Calculated properties

DFT (PBEsol) gives Ge₂STe (Pm) (+3% shear strain between [001] and [010]) an average nearest-neighbor distance of 2.551 Å, a shortest S–neighbor distance in the first coordination shell of 2.428 Å and a longest center-to-vertex distance in the S coordination polyhedron of 2.562 Å.
DFT (PBEsol) gives Co₃GeSi₂ (Cmmm) (+2% biaxial strain in the (010) plane, other dimensions held) an average nearest-neighbor distance of 2.409 Å, a shortest Si–neighbor distance in the first coordination shell of 2.380 Å and a longest center-to-vertex distance in the Si coordination polyhedron of 2.866 Å.
r2SCAN meta-GGA predicts that BaPt₅ (P6/mmm) (+1.5% biaxial strain in the (0001) plane, other dimensions held) has an average nearest-neighbor distance of 2.801 Å, a shortest Pt–neighbor distance in the first coordination shell of 2.707 Å and a longest center-to-vertex distance in the Pt coordination polyhedron of 2.834 Å.
DFT (PBE) predicts that BaSnF₄ (P2₁) (remark: doubtful) has an average nearest-neighbor distance of 2.305 Å and a lattice parameter c of 8.683 Å.
DFT-LDA gives Y5N3P2 (R-3m) (on the lattice of Sc5N3P2) an average nearest-neighbor distance of 2.316 Å and a d_avg (Y site to first-shell neighbours) of 2.269 Å.
r2SCAN meta-GGA gives Hf₂Zr₃O₁₀ (C2/m) (+4.5% shear strain between [001] and [010]) an average nearest-neighbor distance of 2.165 Å, a shortest Zr–neighbor distance in the first coordination shell of 2.172 Å and a longest center-to-vertex distance in the Zr coordination polyhedron of 2.237 Å.
r2SCAN meta-GGA gives Zn3Al5 (P2/m) (on the lattice of Cd3Al5) an average nearest-neighbor distance of 2.878 Å and a mean bond length between the Zn site and its 12 nearest neighbours of 2.989 Å.
DFT-LDA gives CoV₂S₂Se₂ (Cm) (+1% biaxial strain in the (001) plane, other dimensions held) an average nearest-neighbor distance of 2.303 Å, a shortest V–neighbor distance in the first coordination shell of 2.260 Å and a longest center-to-vertex distance in the V coordination polyhedron of 2.810 Å.
PBE+D3(BJ) gives trigonal Se (P3₂21) (+4.5% shear strain between [1-100] and [0001]) an average nearest-neighbor distance of 2.442 Å, a shortest Se–neighbor distance in the first coordination shell of 2.440 Å and a longest center-to-vertex distance in the Se coordination polyhedron of 2.446 Å.
DFT (PBEsol) gives TiMoSeS (P3m1) (+1.5% uniaxial strain along [11-20], other dimensions held) an average nearest-neighbor distance of 2.466 Å, a shortest Mo–neighbor distance in the first coordination shell of 2.446 Å and a longest center-to-vertex distance in the Mo coordination polyhedron of 2.615 Å.
DFT (PBEsol) predicts that Sr2TiBiO6 (P4/mmm) (on the lattice of Sr2TiNbO6) has an average nearest-neighbor distance of 2.088 Å and a mean bond length between the Bi site and its 6 nearest neighbours of 2.054 Å.
DFT (PBE) predicts that PbSi₄C₅ (R3m) (+1% uniaxial strain along [0001], other dimensions held) has an average nearest-neighbor distance of 1.924 Å, a shortest Si–neighbor distance in the first coordination shell of 1.848 Å and a longest center-to-vertex distance in the Si coordination polyhedron of 1.961 Å.
r2SCAN meta-GGA predicts that ThSbTe (P4/nmm) (+1.5% biaxial strain in the (001) plane, other dimensions held) has an average nearest-neighbor distance of 3.278 Å, a shortest Te–neighbor distance in the first coordination shell of 3.346 Å and a longest center-to-vertex distance in the Te coordination polyhedron of 3.382 Å.
DFT (PBE) gives LaTaO₄ (P-4m2) (on the lattice of LuTaO4) an average nearest-neighbor distance of 2.140 Å and a mean bond length between the La site and its 4 nearest neighbours of 2.290 Å.
DFT (PBE) gives VTaO4 (P-4m2) (on the lattice of LuTaO4) an average nearest-neighbor distance of 2.006 Å and a mean bond length between the V site and its 4 nearest neighbours of 2.037 Å.
rVV10 gives WMo₃Se₂Te₆ (Imm2) (+0.75% shear strain between [001] and [100]) an average nearest-neighbor distance of 2.702 Å, a shortest W–neighbor distance in the first coordination shell of 2.752 Å and a longest center-to-vertex distance in the W coordination polyhedron of 2.761 Å.
DFT-LDA predicts that TiN (Fm-3m) (on the lattice of InN) has an average nearest-neighbor distance of 2.306 Å and a mean bond length between the Ti site and its 6 nearest neighbours of 2.306 Å.
r2SCAN meta-GGA predicts that AlInO₃ (R-3c) (on the lattice of ScInO3) has an average nearest-neighbor distance of 2.083 Å and a mean bond length between the Al site and its 6 nearest neighbours of 2.071 Å.
DFT (PBE) gives Pd₂AuAgZn₂ (P-6m2) (on the lattice of Li2AuAgZn2) an average nearest-neighbor distance of 2.651 Å and a mean bond length between the Pd site and its 14 nearest neighbours of 2.919 Å.
DFT (PBE) gives MgMnSSe (Pmm2) (on the lattice of MgZnSSe) an average nearest-neighbor distance of 2.440 Å and a mean bond length between the Mn site and its 4 nearest neighbours of 2.457 Å.
r2SCAN meta-GGA gives Pd₃P (Pnma) (+1.6% uniaxial strain along [010], other dimensions held) an average nearest-neighbor distance of 2.323 Å, a shortest Pd–neighbor distance in the first coordination shell of 2.312 Å and a longest center-to-vertex distance in the Pd coordination polyhedron of 2.653 Å.
DFT (PBE) gives SnGe₂Si₇ (R3m) (+2.25% biaxial strain in the (0001) plane, other dimensions held) an average nearest-neighbor distance of 2.418 Å, a shortest Ge–neighbor distance in the first coordination shell of 2.447 Å and a longest center-to-vertex distance in the Ge coordination polyhedron of 2.695 Å.
DFT (PBEsol) gives KCuVN₂ (P-4m2) (-1.5% biaxial strain in the (001) plane, other dimensions held) an average nearest-neighbor distance of 2.117 Å, a shortest N–neighbor distance in the first coordination shell of 1.964 Å and a longest center-to-vertex distance in the N coordination polyhedron of 1.964 Å.
rev-vdW-DF2 predicts that SnOS (P3m1) (on the lattice of PtOS) has an average nearest-neighbor distance of 2.249 Å and a mean bond length between the Sn site and its 6 nearest neighbours of 2.300 Å.
DFT (PBEsol) gives a two-dimensional crystal of InS (-0.75% biaxial strain in its plane) an average nearest-neighbor distance of 2.511 Å, a thickness between the outermost atoms of 5.189 Å, a shortest In–neighbor distance in the first coordination shell of 2.511 Å and a longest center-to-vertex distance in the In coordination polyhedron of 2.776 Å.
rVV10 gives WRe3O12 (Pm) (on the lattice of WMo3O12) an average nearest-neighbor distance of 1.830 Å and a mean bond length between the Re site and its 5 nearest neighbours of 1.904 Å.
DFT (PBEsol) predicts that a two-dimensional crystal of Sb₂Te₃ (+3% biaxial strain in its plane) has an average nearest-neighbor distance of 3.034 Å, a thickness between the outermost atoms of 7.114 Å, a shortest Sb–neighbor distance in the first coordination shell of 3.004 Å and a longest center-to-vertex distance in the Sb coordination polyhedron of 3.155 Å.
DFT (PBE) predicts that Fe₃Co₂Ni (P4/mmm) (+1% biaxial strain in the (100) plane, other dimensions held) has an average nearest-neighbor distance of 2.480 Å, a shortest Ni–neighbor distance in the first coordination shell of 2.488 Å and a longest center-to-vertex distance in the Ni coordination polyhedron of 2.912 Å.
DFT (PBEsol) predicts that Mg₁₀AlAs (Amm2) (+2.4% uniaxial strain along [010], other dimensions held) has an average nearest-neighbor distance of 3.016 Å, a shortest Mg–neighbor distance in the first coordination shell of 2.904 Å and a longest center-to-vertex distance in the Mg coordination polyhedron of 3.296 Å.
DFT (PBEsol) gives LiAg₂O₆ (P321) (on the lattice of LiAg2F6) an average nearest-neighbor distance of 2.018 Å and a d_avg (O site to first-shell neighbours) of 2.041 Å.
DFT (PBEsol) gives SrAl2Ge2 (P-3m1) (on the lattice of CaAl2Ge2) an average nearest-neighbor distance of 2.631 Å and a mean bond length between the Sr site and its 6 nearest neighbours of 3.045 Å.
r2SCAN meta-GGA gives TaNb₂AsO₁₀ (Pm) (-3% uniaxial strain along [010], other dimensions held) an average nearest-neighbor distance of 1.814 Å, a shortest As–neighbor distance in the first coordination shell of 1.651 Å and a longest center-to-vertex distance in the As coordination polyhedron of 1.921 Å.